Calculated properties

[HSE06] lithium orthoniobate in I-42m: electron effective mass = 2.25 electron masses
[r²SCAN] K2AgAsSeS3 in Cm: electron effective mass = 0.74 electron masses
[OFR2] Li2AlBSe4 in I-4: electron effective mass = 0.43 electron masses
[r²SCAN] Cd1 N2 Si1 in I-42d: electron effective mass = 0.32 electron masses